Computed values

At the r2SCAN+rVV10 level, CdCl2 [P-3m1, trigonal] shows a magnetic moment of 0.00 μB/atom.
At the r2SCAN+rVV10, against HSE06's band edges level, an As-for-Se substitution (As(Se)) in Li4SnSe4 [Pnma, orthorhombic] shows a donor transition level below the conduction band minimum of 1.49 eV, a dopant acceptor level above the VBM of 1.28 eV and a distance of the deepest charge transition level from the closer band edge of 1.28 eV.
According to r2SCAN (on a learned potential's structures, which DFT didn't relax again where its forces were small, with any size correction from that potential's own relaxations), PaAsO [P4/nmm] (ion: Cu, by: interstitial, directions: 1) has a Cu interstitial migration energy Em of 2.38 eV.
At the r²SCAN level, LuNiGa4H [Cmcm, orthorhombic] (no spin) shows a volume per atom of 14.6 A^3/atom.
According to r²SCAN, Rb8Nb2O9 [P-1, triclinic] has a calculated VBM–CBM gap of 1.99 eV.
According to VASP (LAK), the Al4AsSb3-on-AlGa3Sb4 stack (AlGa3Sb4 strain +0%, cation-first sequence) (remark: positive if it keeps its carrier in the second material) has a valence band discontinuity of 0.426 eV and a CB offset of -0.0682 eV.
According to r2SCAN+rVV10, CdSn2Te4 [R-3m, rhombohedral] has a volume per atom of 30.8 A^3/atom.
At the r²SCAN level, the CaOsSi3 (1 1 2) surface [I4mm, tetragonal] shows a surface energy of 1.33 J/m².